DFT results

ωB97M-V//r2SCAN+rVV10 run on PH3 adsorbed on fluorinated α-Al2O3(0001), with 15.3 bridging F per nm², coverage 0.73 per nm², intact (remark: not checked against measurements) finished: adsorbate binding energy Eb (more negative = stronger binding) = -0.16 eV
r2SCAN+rVV10//rev-vdW-DF2 run on SiH3N(CH3)2 adspecies on the Si termination of NbSi2(10-12) (remark: the same calculation in rev-vdW-DF2 missed its lab check; some starts fell apart, so it may be short-lived) finished: adsorption energy ΔE_ads (exothermic negative) = -1.84 eV, formation energy referenced to gas-phase CH4, NH3, SiH4 and H2 = 0.02 eV
HSE06-D3//r2SCAN+rVV10 run on GaEt3 adsorbed on Si0.5Ge0.5(100), with OH on each dimer's Si and H on its Ge, on alternate sides of the row, molecularly adsorbed at 0.82 per nm² (remark: not checked against measurements; one random arrangement of the alloy) finished: adsorbate binding energy Eb (more negative = stronger binding) = -1.14 eV
HSE06-D3//r2SCAN+rVV10 run on SiMe3(NMe2) adsorbed on α-cristobalite SiO2(101) with 2.4 OSiMe3 and 2.4 OH per nm², molecularly adsorbed at 0.61 per nm² (remark: not checked against measurements; one of several forms of this termination) finished: adsorbate binding energy Eb (more negative = stronger binding) = -0.58 eV
r2SCAN+rVV10 run on tricarbonyl(1,3-cyclohexadiene)ruthenium adsorbed on bare TiN(100), molecularly adsorbed at 0.86 per nm² (remark: this method missed its lab check) finished: adsorbate binding energy Eb (more negative = stronger binding) = -1.61 eV
rev-vdW-DF2//r2SCAN+rVV10 run on adsorbed ClF3 on the hydroxylated (-111) surface of monoclinic ZrO2, with 4.5 bridging OH groups per nm², molecularly adsorbed at 0.75 per nm² (remark: not checked against measurements; at best metastable, as a reacted form is lower in r2SCAN+rVV10) finished: adsorbate binding energy Eb (more negative = stronger binding) = -1.57 eV
rev-vdW-DF2 run on NH3* on Ru(0001) at an acac precoverage of 2.5 nm⁻², 1.59 nm² cell, acac: acetylacetonate (remark: this method missed its lab check on clean surfaces) finished: adsorption energy ΔE_ads (exothermic negative) = -1.56 eV
rev-vdW-DF2//r2SCAN+rVV10 run on H2O2 adsorbed on a free monolayer of h-BN, coverage 0.74 per nm², intact (remark: not checked against measurements) finished: adsorbate binding energy Eb (more negative = stronger binding) = -0.20 eV